First-principles data

Calculations on electrons in NaLi3Si6 [Pnma] with r²SCAN with spin–orbit coupling (remark: The undoped crystal's own electrons and holes change the coefficient by 10 μV/K or more up to 10¹⁸ per cm³ at 300 K, up to 10¹⁹ at 600 K and up to 10²⁰ at 900 K, and the second set's often at heavier doping and lower temperature too. Those values, of which some even have their sign reversed, hang on the gap, and on giving electrons and holes the same relaxation time. r2SCAN usually makes a gap too narrow. HSE06 gives these bands a gap of 0.47 eV) yield a thermoelectric power (TEP) at 900 K with doping of 1e+18 per cubic centimetre of 3 uV/K and a thermoelectric power (TEP) at 900 K with doping of 1e+19 per cubic centimetre of -41 uV/K.
Calculations on tetragonal FeCo2SnN [P4/mmm, #123] with r²SCAN with spin–orbit coupling yield a tin orbital moment m_orb for S ∥ a of 0.002 μB.